DFT results

Crystal  Case  Method  Remark  Result
H-transfer step from adsorbed CH₂CHCH to the Pt(111) surface, CH₂CHCH* → CH₂CHC* + H*  -  rev-vdW-DF2  not checked against measurements  energy change of the surface reaction, each species adsorbed on its own -0.11 eV
SiN:H (Si-rich, amorphous, H content 13 at.%, model Si₅₂N₅₆H₁₆)  reaction Si-H + NH3 → Si-NH2 + H2 of one molecule with one Si-H bond, at one 1.48 Å bond picked for a low transition state, with the attacked Si bonded to 1 H and 3 N, and the leaving H to 1 Si  PBE0-D3(BJ) on r2SCAN+rVV10 geometries  the same calculation in r2SCAN+rVV10 missed its lab check on reaction energies; the glass is a bond-switching model  reaction energy E_rxn (w.r.t. the isolated molecule and bare glass, by-product outgassed, negative if downhill) -0.59 eV
otherwise H-terminated Si(110)  reaction SnCl3* + H* → SnCl2* + HCl(g) (elimination from an adsorbed fragment; the group's Cl leaves with the other site's H, and its Sn atom bonds to that site) at two bonded surface atoms (Ge-SnCl3 and Ge-H), 1.25 nm² cell  RPBE//r2SCAN+rVV10  not checked against measurements  energy of the separated products relative to the initial state 1.45 eV; ΔE_r to the adsorbed state, before desorption 1.52 eV; gaseous product desorption energy -0.07 eV
amorphous Si₄₂C₁₀O₆₄ cell representing H-free SiOC with 9 at.% C  reaction Si-C + H2S → Si-SH + H-C of one molecule with one Si-C bond, at one 1.93 Å bond picked as typical, with the attacked Si bonded to 2 O and 2 C, and the leaving C to 4 Si at angles of 108°, 111° and 127° to the bond  PBE0-D3(BJ) on r2SCAN+rVV10 geometries  the same calculation in r2SCAN+rVV10 missed its lab check on reaction energies; the glass is a bond-switching model  energy of the product minus that of the free molecule plus the empty glass 0.45 eV
m-HfO₂(-111) fluorinated to 18.3 F per nm²  ligand transfer F* + NbCl5 → Cl* + NbFCl4, which hands Cl to a top Hf atom (originally bonded to 5 F and 3 O), 1.31 nm² cell  r2SCAN+rVV10  not checked against measurements; the product has a lower form; the starting site has a lower form; the surface is metastable, as it has a lower form  energy change from the most tightly bound state found to the separated products 1.76 eV
(2×1)-reconstructed Si(100) surface with each dimer atom capped by a single Cl  etch step (*O)(*Si)(*SiCl)SiCl + Cl2(g) → (*O)(*SiCl)SiCl2 + *SiCl (Cl2 breaking the Si-Si back bond; O inserted in one of its back bonds), 1.18 nm² cell  r2SCAN+rVV10  not checked against measurements  ΔE (separated reactants → product) -2.55 eV
cyclo[CCH₂CH₂CCHCH₂CHCH]* + * → cyclo[CCCH₂CH₂CCHCH₂CH]* + H* over Ir(100)  -  optB88-vdW//rev-vdW-DF2  not checked against measurements  energy change of the surface reaction, each species adsorbed on its own -0.49 eV
reaction Rh(acac)(cod)* + O* → Rh(cod)* + CH3C(O)2CHC(CH3)O* on Rh(211)  acac: acetylacetonate, cod: 1,5-cyclooctadiene  rev-vdW-DF2  this method puts whole depositions too far uphill  energy change of the surface reaction, each species adsorbed on its own 0.06 eV
cleavage of CH₃CHC* into CH₂CHC* and H* on Al/Cu-terminated η2-CuAl(001) (setting with b shortest and a longest)  -  r2SCAN+rVV10//rev-vdW-DF2  not checked against measurements  energy change of the surface reaction, each species adsorbed on its own 0.22 eV
glassy Ta₂O₅  reaction Ta-O + H2S → Ta-SH + H-O of one molecule with one Ta-O bond, at one 1.9 Å bond picked as typical, with the attacked Ta bonded to 6 O, and the leaving O to 2 Ta at an angle of 141° to the bond  rev-vdW-DF2 on r2SCAN+rVV10 geometries  the same calculation in r2SCAN+rVV10 missed its lab check on reaction energies; a learned potential made the glass; other bonds change too; the search is unsure in glasses with a metal; the attacked bond doesn't fully break  energy of the product minus that of the free molecule plus the empty glass 1.70 eV
CH₂(ads) → CH(ads) + H(ads) on Ti₅Si₃(0001) with mixed Si/Ti termination  -  optB88-vdW//rev-vdW-DF2  not checked against measurements; the program warned about an electronic state  energy change of the surface reaction, each species adsorbed on its own -1.02 eV
anatase TiO₂(001) ALD starting surface with 4.7 terminal hydroxyls (OH) per nm²  reaction O-H* + Sn(NMe2)4 → O-Sn(NMe2)3* + HNMe2 (first ligand exchange), 1.28 nm² cell  r2SCAN+rVV10  not checked against measurements; other bonds change too  ΔE_rxn from the separated reactants to the separated products -1.76 eV; reaction energy from separated reactants to adsorbed products, before desorption -2.27 eV; product desorption energy 0.52 eV
a-Si₂N₂O (1.7 NH₂ nm⁻², 3.4 OH nm⁻², 3.4 NH nm⁻²)  etch step (*NH)2(*O)Si(OH) + HF(g) + HF(g) → (*NH)(*O)SiF(OH) + *NH2 + HF(g) (HF breaking the Si-N back bond, with a second HF as the proton's relay), at the Si that starts bonded to O at 1.62, O at 1.66, N at 1.70 and N at 1.73 Å, whose 1.73 Å bond breaks, 1.18 nm² cell  r2SCAN+rVV10  not checked against measurements; its edge-sharing tetrahedra may be unusually reactive; one patch of a glass that a learned potential made; one site of one small amorphous model; the surface is metastable, as it has a lower form  ΔE (separated reactants → separated products) -1.28 eV; reaction energy from separated reactants to adsorbed products -1.85 eV; desorption energy of the gas-phase product 0.57 eV
Ge(001) 2×1 surface without co-adsorbates  reaction SbH2* → SbH* + H* (decomposition of an adsorbed fragment; the group's H moves to a surface Ge atom that is bonded to its site, and its Sb atom bonds to a surface Ge atom that is bonded to its site) at neighbouring atoms of two dimers in one row (Ge-SbH2 and Ge-H), 2.56 nm² cell  RPBE//r2SCAN+rVV10  not checked against measurements  reaction energy for forming the product at the most favorable site found -0.09 eV
the reaction hfac* + HI* → Hhfac* + I* on Cu(111)  Hhfac: hexafluoroacetylacetone (enol), hfac: hexafluoroacetylacetonate  RPBE//rev-vdW-DF2  not checked against measurements  energy change of the surface reaction, each species adsorbed on its own -1.82 eV
glassy WO₃  reaction W-O + HBr → W-Br + H-O of one molecule with one W-O bond, mean over 2 typical bonds  r2SCAN on r2SCAN+rVV10 geometries  the same calculation in r2SCAN+rVV10 missed its lab check on reaction energies; a learned potential made the glass; its cells are open ones, with large voids; the search is unsure in glasses with a metal; many such bonds gave no path; at some sites the attacked bond doesn't fully break  energy of the product minus that of the free molecule plus the empty glass -0.04 eV